1. hydroxylated (101) surface of α-cristobalite SiO₂, 4.9 OH nm⁻², all single silanols, reaction O-AlEt2* → O-Al(CH2CH2)* + C2H6 (hydrogen transfer between ligands; following O-H* + AlEt3 → O-AlEt2* + C2H6; the grafted Al is bonded to one O and one OH of the surface), 1.63 nm² surface cell: RPBE//r2SCAN+rVV10 (remark: not checked against measurements; a lower path may exist) ΔE‡ 2.99 eV, reverse barrier height with respect to the products in their adsorbed state 1.58 eV